Computed values

With r2SCAN+rVV10 with HSE06 band edges, we obtain for TiGa₃(112) on top of CaMoO₄(001) (remark: this method failed a lab check: a barrier's change between two metals on one substrate) an electron barrier of 0.463 eV and a hole barrier of 4.36 eV.
With r2SCAN+rVV10 with HSE06 band edges, we obtain for LuPd(111) on top of CaCl₂(010) (remark: this method failed a lab check: a barrier's change between two metals on one substrate) an electron barrier of 2.55 eV and a hole barrier of 4.50 eV.
With r2SCAN+rVV10 with HSE06 band edges, we obtain for Fm-3m NiSi2(110) on Ama2 Sr2GeSe4(100) (remark: this method failed a lab check: a barrier's change between two metals on one substrate) an electron barrier of 0.849 eV and a hole barrier of 1.78 eV.
With r2SCAN+rVV10 with HSE06 band edges, we obtain for ML MoSi₂N₄ in contact with Cr(100) (remark: this method failed a lab check: a barrier's change between two contacts, against spectra) an electron barrier of -0.00979 eV and a hole barrier of 2.39 eV.
Calculations on Au(111) on top of SnNb₂O₆(100) with r2SCAN+rVV10 with HSE06 band edges (remark: this method failed a lab check: a barrier's change between two metals on one substrate) yield an electron barrier of 0.913 eV and a hole barrier of 1.57 eV.
Calculations on monolayer PtS2 on Nb(110) with r2SCAN+rVV10 with HSE06 band edges (remark: the sheet didn't stay whole; this method failed a lab check: a barrier's change between two contacts, against spectra) yield an electron barrier of 1.99 eV and a hole barrier of 0.661 eV.
Calculations on Mg(0001) on top of CaMg₂Bi₂(0001) with r2SCAN+rVV10 with HSE06 band edges (remark: this method failed a lab check: a barrier's change between two metals on one substrate) yield an electron barrier of 0.801 eV.
With r2SCAN+rVV10 with HSE06 band edges, we obtain for MgB₂(0001) on top of ilmenite-type CaSnO₃(0001) (remark: this method failed a lab check: a barrier's change between two metals on one substrate) an electron barrier of 1.14 eV and a hole barrier of 3.66 eV.
With r2SCAN+rVV10 with HSE06 band edges, we obtain for LaRh(010) on top of ScAuSn(100) (remark: this method failed a lab check: a barrier's change between two metals on one substrate) an electron barrier of 0.293 eV and a hole barrier of -0.137 eV.
With r2SCAN+rVV10 with HSE06 band edges, we obtain for CrSb(10-11) on top of hexagonal BN(0001), fit 2 (remark: this method failed a lab check: a barrier's change between two metals on one substrate) an electron barrier of 1.68 eV and a hole barrier of 3.84 eV.
Calculations on Fm-3m Pt(100) on P4/nmm LaOBr(001) with r2SCAN+rVV10 with HSE06 band edges (remark: this method failed a lab check: a barrier's change between two metals on one substrate) yield an electron barrier of 2.01 eV and a hole barrier of 3.01 eV.
With r2SCAN+rVV10 with HSE06 band edges, we obtain for Cmcm ZrSi2(010) on Pm-3m SrMnO3(100) (remark: this method failed a lab check: a barrier's change between two metals on one substrate) an electron barrier of -0.0157 eV and a hole barrier of 1.97 eV.
With r2SCAN+rVV10 with HSE06 band edges, we obtain for ML PtSe₂ in contact with Pt(110) (remark: this method failed a lab check: a barrier's change between two contacts, against spectra) an electron barrier of 1.11 eV and a hole barrier of 0.634 eV.
Calculations on Mg on an AlP(001) substrate with r2SCAN with HSE06 band edges (remark: this method failed a lab check: a barrier's change between two contacts on one III–V crystal; this method failed a lab check: a barrier's change between two nitrides or other such compounds on Si or Ge) yield an electron barrier of 0.665 eV and a hole barrier of 1.59 eV.
With r2SCAN+rVV10 with HSE06 band edges, we obtain for ScNi₂(111) on top of AgAlSe₂(110) (remark: this method failed a lab check: a barrier's change between two metals on one substrate) an electron barrier of 0.305 eV and a hole barrier of 2.01 eV.
Calculations on ML MoTe₂ in contact with RuO₂(110) with r2SCAN+rVV10 with HSE06 band edges (remark: this method failed a lab check: a barrier's change between two contacts, against spectra) yield an electron barrier of 1.06 eV and a hole barrier of 0.314 eV.